First-principles data

Ni5Si3 [P63/mcm] | r2SCAN, from the Fermi surface | mean plasma frequency 3.59 eV
TaRh [P4/mmm] | r2SCAN, from the Fermi surface | mean plasma frequency 7.48 eV